amorphous In-Zn-O with In:Zn = 1:3, O atom (of a hydroxyl; neighbours Zn at 2.01 Å (which has 4 O), In at 2.10 Å (5 O), In at 2.54 Å (6 O); H at 0.997 Å; 1.0 Å from the defect) at interstitial H (charge +1; as a hydroxyl; nearest metals Zn at 2.3 Å, Zn at 2.5 Å, In at 2.8 Å, In at 2.8 Å and In at 3.0 Å), 1 eV broadening, energy scale calibrated to ZnO's measured peak / r2SCAN with a full core hole (remark: not checked against measurements; a learned potential made the glass; includes a lasting rearrangement of the glass) / peak cross-section of the O K-edge absorption (1st of 2 peaks) 1.34 Mb / peak cross-section of the O K-edge absorption (2nd of 2 peaks) 0.74 Mb
amorphous In-Zn-O with In:Zn = 1:2, O atom (neighbours Zn at 1.98 Å (which has 4 O), In at 2.10 Å (5 O), Zn at 2.12 Å (5 O), In at 2.23 Å (5 O)), defect-free, quenched sample 4, 1 eV broadening, energy scale calibrated to ZnO's measured peak / LAK with a full core hole on r2SCAN geometries (remark: not checked against measurements; a learned potential made the glass) / peak cross-section of the O K-edge absorption (1st of 4 peaks) 1.01 Mb / peak cross-section of the O K-edge absorption (2nd of 4 peaks) 0.82 Mb / peak cross-section of the O K-edge absorption (3rd of 4 peaks) 0.43 Mb / peak cross-section of the O K-edge absorption (4th of 4 peaks) 0.43 Mb
amorphous In-Ga-O with In:Ga = 1:2, O atom (neighbours Ga at 1.91 Å (which has 4 O), Ga at 1.92 Å (5 O), In at 2.18 Å (6 O); 3.41 Å from the defect) at an O vacancy (charge +2; the missing O was bonded to 4 In; nearest metals In at 2.0 Å, In at 2.2 Å, In at 2.5 Å, Ga at 3.2 Å and In at 3.5 Å), 1 eV broadening, energy scale calibrated to ZnO's measured peak / LAK with a full core hole on r2SCAN geometries (remark: not checked against measurements; a learned potential made the glass; includes a lasting rearrangement of the glass) / peak cross-section of the O K-edge absorption (1st of 2 peaks) 1.15 Mb / peak cross-section of the O K-edge absorption (2nd of 2 peaks) 0.35 Mb
amorphous 2:1:2 indium-gallium-zinc oxide, O atom (neighbours Ga at 1.89 Å (which has 5 O), Zn at 1.90 Å (4 O), Zn at 1.91 Å (5 O); 3.95 Å from the defect) at an O vacancy (charge 0; the missing O was bonded to 1 In and 3 Zn; nearest metals Zn at 1.5 Å, In at 1.9 Å, Zn at 2.3 Å, Zn at 2.5 Å and Zn at 3.7 Å), 1 eV broadening, energy scale calibrated to ZnO's measured peak / r2SCAN with half a core hole (remark: not checked against measurements; a learned potential made the glass) / peak cross-section of the O K-edge absorption (1st of 5 peaks) 1.07 Mb / peak cross-section of the O K-edge absorption (2nd of 5 peaks) 0.82 Mb / peak cross-section of the O K-edge absorption (3rd of 5 peaks) 0.69 Mb / peak cross-section of the O K-edge absorption (4th of 5 peaks) 0.67 Mb / peak cross-section of the O K-edge absorption (5th of 5 peaks) 0.48 Mb
amorphous In-Zn-O with In:Zn = 2:1, O atom (neighbours Zn at 1.88 Å (which has 3 O), In at 2.04 Å (6 O), In at 2.13 Å (5 O)), defect-free, quenched sample 6, 1 eV broadening, energy scale calibrated to ZnO's measured peak / LAK with a full core hole on r2SCAN geometries (remark: not checked against measurements; a learned potential made the glass) / peak cross-section of the O K-edge absorption (1st of 3 peaks) 1.03 Mb / peak cross-section of the O K-edge absorption (2nd of 3 peaks) 0.62 Mb / peak cross-section of the O K-edge absorption (3rd of 3 peaks) 0.61 Mb
amorphous InGaZnO₄ cooled from the melt at 270 K/ps, O atom (neighbours Zn at 1.96 Å (which has 4 O), In at 2.10 Å (6 O), Zn at 2.14 Å (4 O), In at 2.20 Å (6 O)), defect-free, quenched sample 6, 1 eV broadening, energy scale calibrated to ZnO's measured peak / r2SCAN with a full core hole (remark: not checked against measurements; a learned potential made the glass) / peak cross-section of the O K-edge absorption (1st of 2 peaks) 0.98 Mb / peak cross-section of the O K-edge absorption (2nd of 2 peaks) 1.01 Mb
amorphous Ga-Zn-O with Ga:Zn = 1:2, O atom (neighbours Ga at 1.84 Å (which has 4 O), Zn at 2.05 Å (4 O), Zn at 2.05 Å (4 O), Zn at 2.09 Å (4 O)), defect-free, quenched sample 5, 1 eV broadening, energy scale calibrated to ZnO's measured peak / r2SCAN with half a core hole (remark: not checked against measurements; a learned potential made the glass) / peak cross-section of the O K-edge absorption (the only peak) 1.44 Mb
amorphous In-Ga-O with In:Ga = 1:5, O atom (neighbours Ga at 1.82 Å (which has 4 O), Ga at 1.92 Å (5 O), Ga at 2.02 Å (5 O)), defect-free, quenched sample 8, 1 eV broadening, energy scale calibrated to ZnO's measured peak / r2SCAN with a full core hole (remark: not checked against measurements; a learned potential made the glass) / peak cross-section of the O K-edge absorption (1st of 3 peaks) 1.27 Mb / peak cross-section of the O K-edge absorption (2nd of 3 peaks) 0.72 Mb / peak cross-section of the O K-edge absorption (3rd of 3 peaks) 0.45 Mb
amorphous In-Ga-O with In:Ga = 2:1, O atom (of a hydroxyl; neighbours In at 2.10 Å (which has 6 O), In at 2.12 Å (6 O); H at 0.982 Å; 0.98 Å from the defect) at interstitial H (charge +1; as a hydroxyl; nearest metals In at 2.5 Å, In at 2.5 Å, In at 2.6 Å, In at 2.9 Å and Ga at 3.0 Å), 1 eV broadening, energy scale calibrated to ZnO's measured peak / r2SCAN with half a core hole (remark: not checked against measurements; a learned potential made the glass) / peak cross-section of the O K-edge absorption (1st of 4 peaks) 0.65 Mb / peak cross-section of the O K-edge absorption (2nd of 4 peaks) 1.35 Mb / peak cross-section of the O K-edge absorption (3rd of 4 peaks) 1.10 Mb / peak cross-section of the O K-edge absorption (4th of 4 peaks) 0.45 Mb
amorphous 5:1:6 indium-gallium-zinc oxide, O atom (neighbours Zn at 2.01 Å (which has 5 O), In at 2.13 Å (5 O), In at 2.15 Å (6 O), In at 2.55 Å (5 O)), defect-free, quenched sample 6, 1 eV broadening, energy scale calibrated to ZnO's measured peak / LAK with a full core hole on r2SCAN geometries (remark: not checked against measurements; a learned potential made the glass) / peak cross-section of the O K-edge absorption (1st of 3 peaks) 1.26 Mb / peak cross-section of the O K-edge absorption (2nd of 3 peaks) 0.83 Mb / peak cross-section of the O K-edge absorption (3rd of 3 peaks) 0.62 Mb
amorphous Ga-Zn-O with Ga:Zn = 2:1, O atom (neighbours Ga at 1.83 Å (which has 4 O), Ga at 1.89 Å (4 O), Zn at 2.02 Å (4 O)), defect-free, quenched sample 1, 1 eV broadening, energy scale calibrated to ZnO's measured peak / LAK with a full core hole on r2SCAN geometries (remark: not checked against measurements; a learned potential made the glass) / peak cross-section of the O K-edge absorption (1st of 3 peaks) 1.25 Mb / peak cross-section of the O K-edge absorption (2nd of 3 peaks) 0.45 Mb / peak cross-section of the O K-edge absorption (3rd of 3 peaks) 0.49 Mb
amorphous 3:2:1 indium-gallium-zinc oxide, O atom (neighbours Ga at 1.80 Å (which has 5 O), Zn at 2.03 Å (5 O), In at 2.11 Å (6 O)), defect-free, quenched sample 2, 1 eV broadening, energy scale calibrated to ZnO's measured peak / LAK with a full core hole on r2SCAN geometries (remark: not checked against measurements; a learned potential made the glass) / peak cross-section of the O K-edge absorption (1st of 3 peaks) 1.32 Mb / peak cross-section of the O K-edge absorption (2nd of 3 peaks) 0.53 Mb / peak cross-section of the O K-edge absorption (3rd of 3 peaks) 0.64 Mb
amorphous In-Ga-Zn oxide (In:Ga:Zn = 2:1:1), O atom (neighbours Ga at 1.85 Å (which has 4 O), Ga at 1.95 Å (4 O), In at 2.19 Å (6 O), Zn at 2.29 Å (4 O)), defect-free, quenched sample 8, 1 eV broadening, energy scale calibrated to ZnO's measured peak / r2SCAN with half a core hole (remark: not checked against measurements; a learned potential made the glass) / peak cross-section of the O K-edge absorption (1st of 2 peaks) 1.37 Mb / peak cross-section of the O K-edge absorption (2nd of 2 peaks) 1.01 Mb
amorphous In-Ga-Zn oxide (In:Ga:Zn = 2:3:1), mean spectrum of 8 random O atoms, defect-free, quenched sample 5, 1 eV broadening, energy scale calibrated to ZnO's measured peak / LAK with a full core hole on r2SCAN geometries (remark: not checked against measurements; a learned potential made the glass) / peak cross-section of the O K-edge absorption (1st of 2 peaks) 0.96 Mb / peak cross-section of the O K-edge absorption (2nd of 2 peaks) 0.77 Mb
amorphous-phase In₂O₃, O atom (neighbours In at 2.03 Å (which has 4 O), In at 2.13 Å (6 O), In at 2.15 Å (5 O)), defect-free, quenched sample 7, 1 eV broadening, energy scale calibrated to ZnO's measured peak / r2SCAN with half a core hole (remark: not checked against measurements; a learned potential made the glass) / peak cross-section of the O K-edge absorption (1st of 2 peaks) 1.07 Mb / peak cross-section of the O K-edge absorption (2nd of 2 peaks) 0.77 Mb
amorphous Ga-Zn-O with Ga:Zn = 1:5, O atom (neighbours Ga at 1.84 Å (which has 4 O), Zn at 1.88 Å (4 O), Zn at 1.91 Å (4 O)), defect-free, quenched sample 4, 1 eV broadening, energy scale calibrated to ZnO's measured peak / LAK with a full core hole on r2SCAN geometries (remark: not checked against measurements; a learned potential made the glass) / peak cross-section of the O K-edge absorption (the only peak) 1.14 Mb
amorphous 2:1:3 indium-gallium-zinc oxide, O atom (neighbours Ga at 1.83 Å (which has 4 O), Zn at 1.91 Å (4 O), In at 2.08 Å (5 O)), defect-free, quenched sample 3, 1 eV broadening, energy scale calibrated to ZnO's measured peak / r2SCAN with a full core hole (remark: not checked against measurements; a learned potential made the glass) / peak cross-section of the O K-edge absorption (1st of 3 peaks) 1.18 Mb / peak cross-section of the O K-edge absorption (2nd of 3 peaks) 0.87 Mb / peak cross-section of the O K-edge absorption (3rd of 3 peaks) 0.43 Mb
amorphous-phase Ga₂O₃, O atom (neighbours Ga at 1.78 Å (which has 4 O), Ga at 1.83 Å (5 O)), defect-free, quenched sample 7, 1 eV broadening, energy scale calibrated to ZnO's measured peak / r2SCAN with a full core hole (remark: not checked against measurements; a learned potential made the glass) / peak cross-section of the O K-edge absorption (1st of 3 peaks) 1.17 Mb / peak cross-section of the O K-edge absorption (2nd of 3 peaks) 0.89 Mb / peak cross-section of the O K-edge absorption (3rd of 3 peaks) 0.61 Mb
amorphous 1:3:6 indium-gallium-zinc oxide, O atom (neighbours Zn at 2.03 Å (which has 4 O), In at 2.08 Å (5 O), Zn at 2.09 Å (5 O), In at 2.20 Å (6 O)), defect-free, quenched sample 5, 1 eV broadening, energy scale calibrated to ZnO's measured peak / r2SCAN with a full core hole (remark: not checked against measurements; a learned potential made the glass) / peak cross-section of the O K-edge absorption (1st of 2 peaks) 0.94 Mb / peak cross-section of the O K-edge absorption (2nd of 2 peaks) 0.73 Mb
amorphous Ga-Zn oxide (Ga:Zn = 5:1), O atom (of a hydroxyl; neighbours Ga at 1.95 Å (which has 4 O), Ga at 1.99 Å (5 O); H at 0.977 Å; 0.98 Å from the defect) at interstitial H (charge +1; as a hydroxyl; nearest metals Ga at 2.5 Å, Ga at 2.5 Å, Zn at 2.6 Å, Zn at 2.9 Å and Ga at 3.1 Å), 1 eV broadening, energy scale calibrated to ZnO's measured peak / r2SCAN with half a core hole (remark: not checked against measurements; a learned potential made the glass) / peak cross-section of the O K-edge absorption (1st of 2 peaks) 1.00 Mb / peak cross-section of the O K-edge absorption (2nd of 2 peaks) 1.65 Mb
amorphous 5:1:3 indium-gallium-zinc oxide, O atom (neighbours Zn at 1.95 Å (which has 4 O), In at 2.10 Å (5 O), In at 2.20 Å (5 O), In at 2.37 Å (6 O); 1.8 Å from the defect) at an O vacancy (charge +2; the missing O was bonded to 2 In and 2 Zn; nearest metals Zn at 1.8 Å, Zn at 2.0 Å, In at 2.4 Å, In at 2.4 Å and Ga at 3.1 Å), 1 eV broadening, energy scale calibrated to ZnO's measured peak / LAK with a full core hole on r2SCAN geometries (remark: not checked against measurements; a learned potential made the glass; includes a lasting rearrangement of the glass) / peak cross-section of the O K-edge absorption (1st of 3 peaks) 0.92 Mb / peak cross-section of the O K-edge absorption (2nd of 3 peaks) 0.84 Mb / peak cross-section of the O K-edge absorption (3rd of 3 peaks) 0.42 Mb
amorphous In-Zn-O with In:Zn = 1:5, O atom (neighbours Zn at 1.89 Å (which has 4 O), Zn at 1.96 Å (4 O), Zn at 2.00 Å (5 O), Zn at 2.18 Å (5 O)), defect-free, quenched sample 4, 1 eV broadening, energy scale calibrated to ZnO's measured peak / LAK with a full core hole on r2SCAN geometries (remark: not checked against measurements; a learned potential made the glass) / peak cross-section of the O K-edge absorption (1st of 3 peaks) 0.94 Mb / peak cross-section of the O K-edge absorption (2nd of 3 peaks) 0.91 Mb / peak cross-section of the O K-edge absorption (3rd of 3 peaks) 0.41 Mb
amorphous In-Ga-Zn oxide (In:Ga:Zn = 3:1:2), O atom (neighbours Zn at 2.04 Å (which has 4 O), In at 2.07 Å (6 O), In at 2.24 Å (5 O), In at 2.29 Å (5 O); 2.71 Å from the defect) at an O vacancy (charge 0; the missing O was bonded to 3 In; nearest metals In at 1.3 Å, In at 1.9 Å, In at 2.6 Å, In at 3.6 Å and Zn at 3.8 Å), 1 eV broadening, energy scale calibrated to ZnO's measured peak / LAK with a full core hole on r2SCAN geometries (remark: not checked against measurements; a learned potential made the glass) / peak cross-section of the O K-edge absorption (1st of 3 peaks) 0.79 Mb / peak cross-section of the O K-edge absorption (2nd of 3 peaks) 0.84 Mb / peak cross-section of the O K-edge absorption (3rd of 3 peaks) 0.45 Mb
amorphous In-Zn-O with In:Zn = 1:1, mean spectrum of 8 random O atoms, defect-free, quenched sample 5, 1 eV broadening, energy scale calibrated to ZnO's measured peak / r2SCAN with a full core hole (remark: not checked against measurements; a learned potential made the glass) / peak cross-section of the O K-edge absorption (1st of 2 peaks) 0.96 Mb / peak cross-section of the O K-edge absorption (2nd of 2 peaks) 0.73 Mb
amorphous 2:2:1 indium-gallium-zinc oxide, O atom (neighbours Zn at 2.06 Å (which has 4 O), In at 2.13 Å (5 O), In at 2.13 Å (5 O), In at 2.19 Å (6 O)), defect-free, quenched sample 5, 1 eV broadening, energy scale calibrated to ZnO's measured peak / r2SCAN with half a core hole (remark: not checked against measurements; a learned potential made the glass) / peak cross-section of the O K-edge absorption (1st of 2 peaks) 1.26 Mb / peak cross-section of the O K-edge absorption (2nd of 2 peaks) 0.99 Mb
amorphous 1:1:2 indium-gallium-zinc oxide, O atom (neighbours Ga at 1.83 Å (which has 4 O), Ga at 1.85 Å (4 O), Zn at 2.14 Å (4 O); 3.19 Å from the defect) at an O vacancy (charge 0; the missing O was bonded to 1 In and 2 Zn; nearest metals Zn at 1.9 Å, Zn at 2.0 Å, Ga at 2.7 Å, In at 2.7 Å and Zn at 3.5 Å), 1 eV broadening, energy scale calibrated to ZnO's measured peak / r2SCAN with a full core hole (remark: not checked against measurements; a learned potential made the glass) / peak cross-section of the O K-edge absorption (1st of 3 peaks) 1.22 Mb / peak cross-section of the O K-edge absorption (2nd of 3 peaks) 0.63 Mb / peak cross-section of the O K-edge absorption (3rd of 3 peaks) 0.47 Mb
amorphous 4:1:1 indium-gallium-zinc oxide, O atom (neighbours In at 2.03 Å (which has 5 O), In at 2.12 Å (5 O), In at 2.17 Å (5 O); 2.7 Å from the defect) at an O vacancy (charge 0; the missing O was bonded to 3 In; nearest metals In at 1.7 Å, In at 2.1 Å, In at 2.5 Å, In at 3.1 Å and In at 3.1 Å), 1 eV broadening, energy scale calibrated to ZnO's measured peak / r2SCAN with half a core hole (remark: not checked against measurements; a learned potential made the glass; it may ionize in a larger cell) / peak cross-section of the O K-edge absorption (1st of 4 peaks) 1.05 Mb / peak cross-section of the O K-edge absorption (2nd of 4 peaks) 0.78 Mb / peak cross-section of the O K-edge absorption (3rd of 4 peaks) 0.98 Mb / peak cross-section of the O K-edge absorption (4th of 4 peaks) 0.55 Mb